amorphous InGaZnO_x (In/Ga/Zn molar ratio 5/1/6), In atom (bonded to 6 O; 2.64 Å from the defect) at interstitial H (charge -1; as a hydroxyl; nearest metals In at 2.6 Å, In at 2.6 Å, In at 2.6 Å, Ga at 2.7 Å and Zn at 2.9 Å) / r2SCAN (remark: not checked against measurements; a learned potential made the glass; it may ionize in a larger cell; metals trap two of the electrons, and in HSE06 such forms are almost never as stable as charge +1; includes a lasting rearrangement of the glass; without the cell's charged background, about 0.2 eV higher per unit of positive charge; with the core hole its sign may differ) / initial-state indium 1s core-electron binding energy minus its mean value in the film without defects: 0.23 eV / ΔE_B(In 1s, initial state) with respect to the same site in the defect-free cell: 0.60 eV
amorphous In-Ga mixed oxide with a molar In-to-Ga ratio of 1:1, In atom (bonded to 5 O; 3.72 Å from the defect) at an O vacancy holding one H (charge -1; as H on metal; the missing O was bonded to 2 In and 1 Ga; nearest metals Ga at 1.9 Å, In at 2.3 Å, In at 2.5 Å, In at 3.6 Å and Ga at 3.7 Å) / r2SCAN (remark: not checked against measurements; a learned potential made the glass; it may ionize in a larger cell; metals trap two of the electrons, and in HSE06 such forms are almost never as stable as charge +1; without the cell's charged background, about 0.2 eV higher per unit of positive charge; with the core hole its sign may differ) / initial-state indium 1s core-electron binding energy minus its mean value in the film without defects: -0.06 eV / ΔE_B(In 1s, initial state) with respect to the same site in the defect-free cell: 0.05 eV
amorphous InGaZnO_x (In/Ga/Zn molar ratio 2/1/3), In atom (bonded to 5 O; 3.75 Å from the defect) at an O vacancy (charge 0; the missing O was bonded to 1 In and 3 Zn; nearest metals In at 1.4 Å, Zn at 1.9 Å, Zn at 2.0 Å, Zn at 2.2 Å and Zn at 3.2 Å) / r2SCAN (remark: not checked against measurements; a learned potential made the glass; with the core hole its sign may differ) / initial-state indium 1s core-electron binding energy minus its mean value in the film without defects: 0.15 eV / ΔE_B(In 1s, initial state) with respect to the same site in the defect-free cell: -0.07 eV
a-InGaZnO₄ (low density, 5.53 g/cc), In atom (bonded to 5 O; 3.28 Å from the defect) at an O vacancy with one H 2.7 Å away (charge -1; as H on metal; the missing O was bonded to 2 In and 1 Zn; the metals nearest to the vacant site are Zn at 1.7 Å, In at 1.7 Å, In at 2.3 Å, Zn at 3.2 Å and In at 3.3 Å) / r2SCAN (remark: not checked against measurements; a learned potential made the glass; metals trap two of the electrons, and in HSE06 such forms are almost never as stable as charge +1; without the cell's charged background, about 0.2 eV higher per unit of positive charge; with the core hole its sign may differ) / initial-state indium 1s core-electron binding energy minus its mean value in the film without defects: -0.10 eV / ΔE_B(In 1s, initial state) with respect to the same site in the defect-free cell: -0.01 eV
amorphous InGaZnO_x (In/Ga/Zn molar ratio 3/2/1), In atom (bonded to 5 O; to 6 O without the defect; 2.42 Å from the defect) at an O vacancy (charge 0; the missing O was bonded to 1 In, 1 Ga and 2 Zn; nearest metals Ga at 1.7 Å, Zn at 2.0 Å, In at 2.4 Å, Zn at 2.5 Å and Ga at 3.2 Å) / r2SCAN (remark: not checked against measurements; a learned potential made the glass; with the core hole its sign may differ) / initial-state indium 1s core-electron binding energy minus its mean value in the film without defects: -0.10 eV / ΔE_B(In 1s, initial state) with respect to the same site in the defect-free cell: 0.20 eV
amorphous InGaZnO_x (In/Ga/Zn molar ratio 3/1/2), In atom (neighbours O at 2.14, 2.23, 2.24, 2.24 and 2.42 Å; H at 1.81 Å; nearest metal Zn at 3.01 Å; 1.8 Å from the defect) at an O vacancy with one H 2.1 Å away (charge -1; as H on metal; the missing O was bonded to 3 In; the metals nearest to the vacant site are In at 1.8 Å, In at 2.1 Å, In at 2.5 Å, In at 3.7 Å and In at 3.7 Å) / r2SCAN (remark: not checked against measurements; a learned potential made the glass; the structure isn't a minimum in HSE06; it may ionize in a larger cell; metals trap two of the electrons, and in HSE06 such forms are almost never as stable as charge +1; without the cell's charged background, about 0.2 eV higher per unit of positive charge; with the core hole its sign may differ) / initial-state indium 1s core-electron binding energy minus its mean value in the film without defects: 0.04 eV / ΔE_B(In 1s, initial state) with respect to the same site in the defect-free cell: 0.13 eV
amorphous InGaZnO_x (In/Ga/Zn molar ratio 2/3/1), In atom (bonded to 4 O; to 5 O without the defect; 2.30 Å from the defect) at an O vacancy (charge +2; the missing O was bonded to 1 In, 1 Ga and 1 Zn; nearest metals Zn at 1.7 Å, Ga at 1.9 Å, In at 2.3 Å, Ga at 3.5 Å and Ga at 3.8 Å) / r2SCAN (remark: not checked against measurements; a learned potential made the glass; without the cell's charged background, about 0.2 eV higher per unit of positive charge; with the core hole its sign may differ) / initial-state indium 1s core-electron binding energy minus its mean value in the film without defects: 0.50 eV / ΔE_B(In 1s, initial state) with respect to the same site in the defect-free cell: 0.86 eV
amorphous In-Zn mixed oxide with a molar In-to-Zn ratio of 5:1, In atom (bonded to 5 O; 2.57 Å from the defect) at an O vacancy holding two H (charge 0; as two H on metals; the missing O was bonded to 3 In; nearest metals In at 1.8 Å, In at 2.2 Å, In at 2.3 Å, In at 3.1 Å and In at 3.3 Å) / r2SCAN (remark: not checked against measurements; a learned potential made the glass; includes a lasting rearrangement of the glass; with the core hole its sign may differ) / initial-state indium 1s core-electron binding energy minus its mean value in the film without defects: -0.19 eV / ΔE_B(In 1s, initial state) with respect to the same site in the defect-free cell: 0.03 eV